Simulation summary

bare Cu(111) surface, reaction C3H7O* → C3H7* + O* at a full inhibitor layer of isopropanol (bound by iPrOH → C3H7O* + ½ H2; 3.4 per nm²), 1.48 nm² cell by rev-vdW-DF2//r²SCAN+rVV10 (remark: r2SCAN+rVV10 missed its lab check on layers' densities and losses) -> activation barrier 1.81 eV
disordered RuO2 layer on Ru(0001), with 3.8 OH per nm² (a model of ruthenium's native oxide), reaction HfCp(OMe)3 → Hf(C5H5)(OMe)2* + OMe* (HfCp(OMe)3 = (cyclopentadienyl)trimethoxohafnium), 1.57 nm² cell by optB88-vdW//r²SCAN+rVV10 (remark: r2SCAN+rVV10 missed its lab check on barriers; includes a change of the surface's moments; includes a rearrangement of the surface; its electronic state is in doubt; one patch of a glass that a learned potential made; the saddle may be that of another motion) -> activation barrier (from the adsorbed state) 1.56 eV
NH/TiN(111) (1 ML, adsorbed at the next-layer N sites), reaction MoF6 → MoF5* + F*, 0.93 nm² cell by optB88-vdW//r²SCAN+rVV10 (remark: r2SCAN+rVV10 missed its lab check on barriers; a structure isn't fully relaxed; crowded by its periodic images; the adsorbed molecule is an ion) -> activation barrier (from the adsorbed state) 1.17 eV
tungsten (110) surface with an ordered (2×1) oxygen adlayer in three-fold hollows at half-monolayer coverage, reaction RuO4 → RuO3* + O*, 1.13 nm² cell by r²SCAN+rVV10 (remark: this method missed its lab check on barriers; a bond of the adsorbed molecule is much longer than in the gas; a higher saddle may lie on the way; a lower path may exist; includes a rearrangement of the surface; other bonds change too) -> activation barrier (from the adsorbed state) 0.25 eV
(001)-oriented monoclinic HfO2 with an aminated surface of 3.8 NH2 bridges and 3.8 OH bridges per nm², reaction MoCl5 → MoCl4* + Cl*, 1.06 nm² cell by HSE06-D3(BJ)//r²SCAN+rVV10 (remark: r2SCAN+rVV10 missed its lab check on barriers; a higher saddle may lie on the way; an unconfirmed saddle; the adsorbed molecule has a nearly broken bond; the saddle may be that of another motion; the slab has a lower form) -> activation barrier (from the adsorbed state) 0.03 eV
methylated amorphous SiO2 (a model of SiOCH), with 2.8 Si-CH3 and 1.4 OH per nm², carrying the product of O-H* + Ru(EtCp)(NC4H4) → O-Ru(EtCp)* + pyrrole, reaction Ru(EtCp)* + H2 → RuH* + EtCpH, 1.45 nm² cell by ωB97M-V//r²SCAN+rVV10 (remark: not checked against measurements; from a constrained structure, not a true saddle; one patch of a glass that a learned potential made; the adsorbed and transition states count from slightly different forms of the surface; the reference surface relaxed to a lower form; the slab may have a lower form) -> activation barrier (from the adsorbed state) 1.32 eV
amorphous WO3 with 4.1 OH/nm² (native-oxide model for W) after O-H* + MoOCl4 → O-MoOCl3* + HCl, reaction MoOCl3* + H2 → MoHOCl2* + HCl, 1.46 nm² cell by r²SCAN+rVV10 (remark: not checked against measurements; one patch of a glass that a learned potential made; the precursor's own reaction is doubtful; the reference surface relaxed to a lower form) -> activation barrier (from the adsorbed state) 1.32 eV, transition-state energy (relative to the separated reactants) 1.21 eV, reaction energy (from the separated reactants to the adsorbed products) 0.78 eV, reaction energy (from the separated reactants to the separated products) 1.12 eV, desorption energy of the gaseous product 0.35 eV
amorphous MoO3 with 4.1 OH per nm² (a model of molybdenum's native oxide), reaction Mo(PhEt)2 → Mo(PhEt)* + PhEt (Mo(PhEt)2 = bis(ethylbenzene)molybdenum), 1.46 nm² cell by optB88-vdW//r²SCAN+rVV10 (remark: r2SCAN+rVV10 missed its lab check on barriers; a lower path may exist; from a constrained structure, not a true saddle; one patch of a glass that a learned potential made) -> activation barrier (from the adsorbed state) 0.77 eV, transition-state energy (relative to the separated reactants) -2.03 eV
bare Ru(10-10), reaction RuO4 → RuO3* + O*, 0.92 nm² cell by rev-vdW-DF2//r²SCAN+rVV10 (remark: r2SCAN+rVV10 missed its lab check on barriers; a bond of the adsorbed molecule is much longer than in the gas; a higher saddle may lie on the way; its electronic state is in doubt; other bonds change too; r2SCAN+rVV10's magnetism here may be an artefact) -> activation barrier (from the adsorbed state) 0.55 eV
Si(110):H with one Si–H bond per top-layer atom, reaction Si-H* + HfCl4 → Si-HfCl3* + HCl, 1.25 nm² cell by r²SCAN+rVV10 (remark: this method missed its lab check on barriers) -> activation barrier (from the adsorbed state) 2.10 eV, transition-state energy (relative to the separated reactants) 1.73 eV
bare C54-TiSi2(001), reaction Hf(MeCp)2Me(OMe) → Hf(MeCp)2Me* + OMe* (Hf(MeCp)2Me(OMe) = methoxo(methyl)bis(methylcyclopentadienyl)hafnium), 1.57 nm² cell by optB88-vdW//r²SCAN+rVV10 (remark: r2SCAN+rVV10 missed its lab check on barriers; a lower, reacted state exists; the saddle may be that of another motion; the slab has a lower form) -> activation barrier (from the adsorbed state) 0.24 eV
β-Si3N4(0001) with 6.0 OH and 6.0 NH per nm², carrying the product of O-H* + MoCp2H2 → O-MoH(C5H5)2* + H2, reaction MoH(C5H5)2* + H2 → MoH2(C5H5)2* + H* (with that H on an atom that held the fragment, and then MoC10H12 leaves to the gas), 1.50 nm² cell by HSE06-D3(BJ)//r²SCAN+rVV10 (remark: not checked against measurements; the slab has a lower form) -> activation barrier (from the adsorbed state) 1.40 eV, transition-state energy (relative to the separated reactants) 1.31 eV, reaction energy (from the separated reactants to the adsorbed products) -0.49 eV, reaction energy (from the separated reactants to the separated products) 0.52 eV, desorption energy of the gaseous product 1.01 eV